{"formula": "monoclinic HfO2", "sg": "P21/c", "case": "C on O's site next to interstitial H, on the O site with 3 Hf neighbours at a mean 2.08 Å, net spin 0 μB at charge +3 and 1 μB at charge +2, in a metastable form at charge +2", "xc": "DD-r2SCAN", "remark": "it has rearranged away from the named sites; one charge is never the lowest (negative U); such values missed their lab check", "vertical emission energy if radiative (electron capture at charge +3) [eV]": 0.45, "vertical photoionization energy (electron release from charge +2) [eV]": 2.79}